| formula | space group | case | functional | remark | result | lab value |
|---|---|---|---|---|---|---|
| NiCo | P-6m2, no. 187 | - | OFR2 | - | density of states within about 0.2 eV of the Fermi level 0.981 states/eV per atom; mean Fermi velocity 3.314 10⁵ m/s; spin polarisation near the Fermi level -69.71 %; largest spin moment on one atom 1.715 μB | NiCo (Fm-3m): ordered moment = 1.8 μB (for Co, neutron diffraction) |
| AgAu | Pmma, no. 51 | - | HSE06 | - | density of states within about 0.2 eV of the Fermi level 0.211 states/eV per atom; mean Fermi velocity 14.41 10⁵ m/s | - |
| NiIr2 | I4/mmm, no. 139 | (001)-oriented surface, 10.8 Å slab | r2SCAN | - | density of states within about 0.2 eV of the Fermi level 1.442 states/eV per atom | - |
| AuZr2Ge2 | P4/mbm, no. 127 | (100)-oriented surface, 3.4 Å slab | PBEsol | - | density of states within about 0.2 eV of the Fermi level 0.854 states/eV per atom | - |
| Hf3Ta2Se10 | C2/m | sheet, 2 layers | r2SCAN+rVV10 | - | density of states within about 0.2 eV of the Fermi level 0.311 states/eV per atom | - |
| hcp Ba | P63/mmc | (0001) surface, 14.2 Å film | PBEsol | - | density of states within about 0.2 eV of the Fermi level 1.768 states/eV per atom | - |
| CuSr2 | I4/mmm, no. 139 | - | PBEsol | - | density of states within about 0.2 eV of the Fermi level 0.989 states/eV per atom; mean Fermi velocity 3.885 10⁵ m/s; shear modulus (Hill average) 12.41 GPa; Young's modulus (Hill average) 31.24 GPa; elastic constant C11 48.65 GPa; elastic constant C12 8.73 GPa | - |
| CoHfAs | Pnma, no. 62 | (100)-oriented surface, 9.6 Å slab | HSE06 | - | density of states within about 0.2 eV of the Fermi level 0.298 states/eV per atom | - |
| SrCoSi | P4/nmm | (100) surface, 5.8 Å film | PBEsol | - | density of states within about 0.2 eV of the Fermi level 0.777 states/eV per atom | - |
| IrO2 | - | (100) film, about 9 Å thick | r2SCAN | - | density of states within about 0.2 eV of the Fermi level 0.691 states/eV per atom | - |
| Cu2CoRuTi4 | P4mm, no. 99 | (110)-oriented surface, 6.5 Å slab | r2SCAN | doubtful | density of states within about 0.2 eV of the Fermi level 0.817 states/eV per atom; spin polarisation near the Fermi level -6.01 %; largest spin moment on one atom 1.511 μB | - |
| AgPdSr2 | Fm-3m, no. 225 | (110)-oriented surface, 7.9 Å slab | HSE06 | - | density of states within about 0.2 eV of the Fermi level 0.345 states/eV per atom | - |
| La6CO5 | C2/m, no. 12 | (010)-oriented surface, 5.5 Å slab | HSE06 | - | density of states within about 0.2 eV of the Fermi level 0.732 states/eV per atom | - |
| MoVN2 | P-6m2, no. 187 | (11-20)-oriented surface, 5.6 Å slab | r2SCAN | - | density of states within about 0.2 eV of the Fermi level 0.663 states/eV per atom | - |
| WRu3 | I4/mmm | - | optB88-vdW | - | density of states within about 0.2 eV of the Fermi level 0.843 states/eV per atom | - |
| Ga3CuSc2 | P3m1, no. 156 | (11-20)-oriented surface, 4.2 Å slab | HSE06 | - | density of states within about 0.2 eV of the Fermi level 0.525 states/eV per atom | - |
| La3IrNi2Zn3 | - | (10-10) film, about 12 Å thick (on the ordered crystal's own axes) | HSE12 | - | density of states within about 0.2 eV of the Fermi level 0.525 states/eV per atom | - |
| Sn6Au2NiPd | P2_1/c, no. 14 | (010)-oriented surface, 6.4 Å slab | r2SCAN | - | density of states within about 0.2 eV of the Fermi level 0.405 states/eV per atom | - |
| GaPt2La | P6_3/mmc, no. 194 | (11-20)-oriented surface, 10.9 Å slab | HISS | - | density of states within about 0.2 eV of the Fermi level 0.394 states/eV per atom | - |
| rhombohedral Po | - | (10-10)-oriented surface, 12.4 Å slab | SG4 | - | density of states within about 0.2 eV of the Fermi level 0.403 states/eV per atom | - |
| IrLaGe | P2_13, no. 198 | (001)-oriented surface, 12.9 Å slab | HSE06 | - | density of states within about 0.2 eV of the Fermi level 0.410 states/eV per atom | - |
| Zr3Se2 | I4/mmm | (100) surface, 7.3 Å film | r2SCAN | - | density of states within about 0.2 eV of the Fermi level 1.162 states/eV per atom | - |
| Mn6MoTi5 | Immm, no. 71 | (001)-oriented surface, 6.2 Å slab | r2SCAN | doubtful | density of states within about 0.2 eV of the Fermi level 0.890 states/eV per atom; spin polarisation near the Fermi level -34.64 %; largest spin moment on one atom 3.079 μB | - |
| MgY2Au | P4/mmm | - | LDA | - | density of states within about 0.2 eV of the Fermi level 0.916 states/eV per atom; mean Fermi velocity 3.104 10⁵ m/s | - |